formula	symmetry	method	electron effective mass [electron masses]
Cs2In2(Te4O10)(TeO3)2	P-1, #2	r²SCAN	3.70
RbGaAs2O7	P-1	r²SCAN	0.44